Calculated properties

Q: What does DFT (PBEsol) give for a Sb-on-Sn substitution (Sb(Sn)) in Y4CSn2 (space group I4/mmm) (1/10 substitution)?
A: The substitution energy is -0.50 eV.

Task: estimate the DFT (r2SCAN) result for a neutral missing Sn atom (V(Sn)) in CaIrSn (space group P31m) (27 atoms/cell).
Answer: mean radial displacement of the defect's first coordination shell (positive outward) -0.004 Å and maximum atomic displacement in the host lattice 0.259 Å